r2SCAN+rVV10 predicts that a surface Ru atom (bonded to O and 9 Ru, and to Cl of the adsorbate; 1.1 Å below the adsorbate-free surface's top heavy atom; one of 4 alike) beside reacted Si2Cl6 (split into Cl4Si2 (on O and Ru) and 2 × Cl (on Ru)) on Ru(0001) with a quarter monolayer of atomic oxygen adsorbed at hcp hollows in a (2×2) arrangement (coverage 0.99 per nm²) (remark: other products may be lower) has an internuclear distance of the ruthenium-oxygen bond of 2.00 Å, a shortest Ru-Ru bond distance of 2.57 Å, a largest bond length d(Ru–Ru) of 2.86 Å and a surface–adsorbate Ru–Cl bond length of 2.48 Å.